- Ag-Cu-Al compound AgCuAl2 (space group I4/mmm, No. 139), on the lattice of AgCuZn2: HSE06 calculated band gap 0.0 eV